Computed values

Substitutional Bi on the Ti site in TiSe2O6 (R3) (1 in every 4 substituted) was studied in DFT (LDA) (remark: doubtful: it includes the strain energy of another functional's geometry), where its energy of substitution equals 7.06 eV.
Within OFR2, a (001) film of SrCo4Ge6 (about 8 Å thick (on the ordered crystal's own axes)) (remark: doubtful: the gap is so narrow that the bands may be crossed or inverted) is found to have a calculated bandgap energy of 0.05 eV.
ZrNbNiP(010) (P2_1/m) (slab thickness = 7.1 Å) was studied in TM, where its workfunction equals 3.82 eV.
Within DFT-r2SCAN, a neutral vacant Cd site in CdZn2S2Te (P3m1) (supercell size: 24 atoms, reference: pure elements) (remark: doubtful) is found to have a defect formation enthalpy ΔHf of 3.25 eV.
Within DFT-HSE06, Cs2RbGaF6(110) (Fm-3m) (slab thickness = 6.5 Å) is found to have a calculated bandgap energy of 6.77 eV.
Within r2SCAN+SOC, a neutral vacant La site (6-fold site) in La5GaAl2 (I4/mcm) (supercell size: 32 atoms) is found to have a N(E) within ~0.4 eV of EF of 0.930 states/eV per atom.
Within DFT-HSE06, ZnVO3 (Cmcm) is found to have a calculated bandgap energy of 3.87 eV.
Sn substituting for Si (site 3 of 3) in Y2Ir3GaSi4 (C222) (1 in 12) was studied in DFT-r2SCAN, where its energy of substitution equals 0.75 eV.
TaNb2Al9 (C2/m) was studied in DFT-r2SCAN, where its shortest interatomic contact equals 2.704 Å.
Ta3W2Mo(100) (P2/m) (slab thickness = 11.2 Å) was studied in optB88-vdW (remark: doubtful: it includes the strain energy of another functional's geometry), where its specific surface energy equals 3.41 J/m^2.
Within DFT-r2SCAN, substitutional Ga on the Au site (next to 2 Si) in Ba2Au3Si (Pmm2) (1 in every 12 substituted) is found to have an energy of substitution of 0.25 eV.
Within DFT-PBEsol, Ba3SrCa4Sn4 (Pm) is found to have an average volume per atom of 35.9 Å³ per atom.